low-density a-InGaZnO4 model with ρ = 5.53 g·cm⁻³, O atom (bonded to 3 In and 1 Zn; 2.83 Å from the defect) at interstitial H (charge -1; as H on metal; nearest metals In at 1.9 Å, In at 2.3 Å, Ga at 3.2 Å, In at 3.2 Å and In at 3.3 Å)
functional: DFT-r2SCAN
remark: such values missed their lab check; a learned potential made the glass; usually not the lowest form at this charge
¹⁷O quadrupole coupling C_Q (eQV_zz/h): 1.85 MHz
asymmetry parameter of the nuclear quadrupole interaction: 0.51